InGaZnO4 in the amorphous phase, Zn atom (with a share of the trapped electrons; neighbours O at 1.95, 2.00 and 2.14 Å; nearest metal Zn at 2.48 Å; 3.54 Å from the defect) at interstitial H (charge -1; as a hydroxyl; nearest metals Zn at 2.3 Å, In at 2.4 Å, Zn at 2.4 Å, Zn at 2.5 Å and Zn at 2.8 Å)
functional: HSE06 ΔSCF on r2SCAN geometries
remark: not checked against measurements; a learned potential made the glass; it may ionize in a larger cell; metals trap two of the electrons, and in HSE06 such forms are almost never as stable as charge +1; includes a lasting rearrangement of the glass; without the cell's charged background, about 0.2 eV higher per unit of positive charge
Zn 2p BE shift vs. mean Zn BE of the defect-free film: -0.82 eV